Simulation summary

tetragonal Co₄FeTiSi₂ (P4/mmm, #123)
functional: r2SCAN
E_form: -0.54 eV/atom

tetragonal SnBeCuAgTe₄ (I4̄, #82)
functional: HSE06+D3
E_form: -0.22 eV/atom